{"compound": "As + Sb system (two neutral atoms in free space)", "system": "lowest state found, referenced to the free atoms", "method": "scalar-relativistic Hartree-Fock", "remark": "not checked against measurements", "V(r = 0.3 Å) [eV]": 10089.9, "V(r = 0.35 Å) [eV]": 6827.5, "V(r = 0.4 Å) [eV]": 4832.4, "V(r = 0.45 Å) [eV]": 3401.7, "V(r = 0.5 Å) [eV]": 2446.5, "V(r = 0.6 Å) [eV]": 1376.2}
{"compound": "3C-SiC", "space_group": "F-43m", "system": "interstitial Mo", "method": "DD-RSH-CAM", "remark": "a lower state may be missing; less sure for a partly filled d or f shell; this method missed its lab check", "(3+/2+) triple donor level above the valence band [eV]": 0.64, "(3+/2+) triple donor level below the conduction band [eV]": 1.80, "(2+/+) double donor level above the valence band [eV]": 0.95, "(2+/+) double donor level below the conduction band [eV]": 1.50, "(+/0) donor level above the valence band [eV]": 1.71, "(+/0) donor level below the conduction band [eV]": 0.74}